Simulation summary

r²SCAN+rVV10 predicts that 1,2-ethanedithiol adsorbed on amorphous Al2O3 surface with an OH density of 7.2 nm⁻² (1.11 nm² cell) (remark: one patch of a glass that a learned potential made; the slab has a lower form) has a minimum interatomic distance between S of the adsorbed molecule and Al of the substrate surface of 2.54 angstrom, a minimum interatomic distance between H of the adsorbed molecule and O of the substrate surface of 1.81 angstrom and an adsorbate net charge from Bader analysis of -0.01 e.
PBEsol + Landauer transport gives CsCl-type RuAl(110) on both sides of 7 atomic planes of N-terminated rock-salt TaN(111) (listed from the bottom up, matched at 8:12:8 surface cells, strained by up to 3%, each crystal's close-packed rows turned from the last one's by 7° then 7°) (remark: the same calculation in r2SCAN missed its lab check on sharp joins of pure metals; an idealized interface; a layer is distorted or partly rebuilt) a specific resistance of 4.52 fΩ m², an average reflection probability R of 86.0 % and a Landauer conductance divided by cross-sectional area of 0.1902 ×10¹⁵ S/m².